single silicon vacancy near the boundary between SiO₂ and (110) Si₀.₇₅Ge₀.₂₅ epitaxially strained to Si, 2.9 Å into the Si0.75Ge0.25 from interface 1, at a site bonded to 2 Ge + 2 Si
functional: HISS
remark: one site in one model; shallow levels aren't counted; includes a wider rearrangement of the stack; the carrier is trapped on other atoms nearby; its rebonding leaves an atom further out short of a bond
q(E_F = E_VBM), Si₀.₇₅Ge₀.₂₅: 1 e
stable defect charge state at E_F = E_C of Si₀.₇₅Ge₀.₂₅: -2 e

B_Si near the interface of HfO₂/SiO₂ on Si₀.₇₅Ge₀.₂₅(001) strained to Si, 0.0 Å into the Si0.75Ge0.25 from interface 1, the upper (001) face of Si0.75Ge0.25 against SiO2
functional: HSE06 hybrid DFT
remark: one site in one model; shallow levels aren't counted
q(E_F = E_VBM), Si₀.₇₅Ge₀.₂₅: 0.00 e
stable defect charge state at E_F = E_C of Si₀.₇₅Ge₀.₂₅: -1 e

Ni on Si's site near the interface of pseudomorphic Si0.75Ge0.25 on Si(001), 2.1 Å into the Si0.75Ge0.25 from interface 1, at a site bonded to 4 Si
functional: HISS
remark: one site in one model; shallow levels aren't counted
q(E_F = E_VBM), Si₀.₇₅Ge₀.₂₅: 0.00 e
stable defect charge state at E_F = E_C of Si₀.₇₅Ge₀.₂₅: -2 e